Calculated properties

Calculations on YPtP [P6̄m2] (temperature: 1600) with PET-MAD, by classical dynamics yield a mean αL (300–1600 K) from uMLIP molecular dynamics of 12.3 ×10⁻⁶ K⁻¹.